Simulation summary

NaErP2S6 (space group P-1, no. 2)
functional: a photodiode's simulation (drift-diffusion, with HSE06's gap and AMSET on r2SCAN's bands)
photodetector bandwidth: 1.56 GHz
bandwidth-efficiency product (BEP): 1.56 GHz
J_sat: 155.0 A/cm²
photodiode quantum efficiency (QE) at 213 nm: 100 %